Simulation summary

[r²SCAN] Sc2TiPd9 [P4/mmm, No. 123]: quadrupole coupling size (Ti) = 2.57 MHz, highest NQR line (Ti) = 0.551 MHz
[r²SCAN+rVV10] AgIn2Te4 [I-4]: nearest neighbours (Ag–Te) = 2.75 Å, nearest neighbours (In–Te) = 2.80 Å
[r²SCAN+U+rVV10] LiTlMnCl4 [P2_1/m, No. 11]: nearest neighbours (Li–Cl) = 2.27 Å, nearest neighbours (Mn–Cl) = 2.44 Å, nearest neighbours (Tl–Cl) = 3.00 Å
[r²SCAN] Ba2Cu3O6 [P2/m, No. 10]: largest spin moment within a sphere = 0.57 μB
[HSE06] Ca6AsN2Br3 [C2/m, No. 12]: calculated band gap = 2.91 eV
[r²SCAN] NaLi3FeH6 [R-3m, No. 166]: formation energy = -0.36 eV/atom
[r²SCAN+rVV10] Sr3Zn2Bi4 [C2/m, No. 12]: interband ε2 (3 eV) = 19, interband ε2 (5 eV) = 6.2
[r²SCAN] Y3ZnIn2 [P-3m1, No. 164]: reflectance (450 nm) = 58 %, reflectance (550 nm) = 57 %, reflectance (633 nm) = 58 %, reflectance (650 nm) = 58 %
[r²SCAN] HfIrPdAl [F-43m]: formation energy = -0.94 eV/atom
[r²SCAN] HT-K2LiAlF6: mean electron effective mass = 0.57 m_e
[r²SCAN] SrLa5Ag6 [Cmmm, No. 65]: unscreened plasma energy of free electrons = 3.87 eV, least unscreened plasma energy over polarisations = 3.41 eV, lowest plasmon = 10.65 eV, plasmonic quality −ε1/ε2 at 633 nm = 0.15, sunlight absorbed by an opaque piece = 41 %, daylight through a 10 nm film = 38 %
[r²SCAN] PtAg2Au6 [C2/m, No. 12]: colour CIELAB (L*) = 81, colour CIELAB (a*) = 2, colour CIELAB (b*) = 6, colour CIELAB (C*) = 7
[r²SCAN+rVV10] AgCuInGaTe4 [I-4, No. 82]: shear modulus = 19.6 GPa, Young's modulus = 52.1 GPa, Poisson ratio = 0.33, density = 6.00 g/cm³, hydrostatic bulk modulus = 50.8 GPa, universal anisotropy index = 0.82
[r²SCAN] Hf3MnIr2 [P4/mmm, No. 123]: volume = 16.8 Å³/atom
[r²SCAN] Na8PbO6 [R-3, No. 148]: mean Bader charge (Na) = 0.83 e, mean Bader charge (Pb) = 1.92 e, mean Bader charge (O) = -1.43 e
[r²SCAN] HfFeAl5 [P4/mmm, No. 123]: bulk modulus = 111 GPa